First-principles data

Pb3Zn3(TeO6)(PO4)2 (space group P321), holes / r²SCAN with spin–orbit coupling (remark: The holes are so heavy that they may hop rather than move in bands, which the calculation assumes) / thermoelectric power (TEP) at 900 K with doping of 1e+18 per cubic centimetre 838 μV/K / thermoelectric power (TEP) at 900 K with doping of 1e+19 per cubic centimetre 640 μV/K / thermoelectric power (TEP) at 900 K with doping of 1e+20 per cubic centimetre 441 μV/K / thermoelectric power (TEP) at 900 K with doping of 1e+21 per cubic centimetre 244 μV/K
La₃SnO₆ (space group R-3, no. 148), p-type conduction / r²SCAN with spin–orbit coupling (remark: The holes are so heavy that they may hop rather than move in bands, which the calculation assumes) / thermoelectric power (TEP) at 900 K with doping of 1e+18 per cubic centimetre 751 μV/K / thermoelectric power (TEP) at 900 K with doping of 1e+19 per cubic centimetre 552 μV/K / thermoelectric power (TEP) at 900 K with doping of 1e+20 per cubic centimetre 353 μV/K / thermoelectric power (TEP) at 900 K with doping of 1e+21 per cubic centimetre 141 μV/K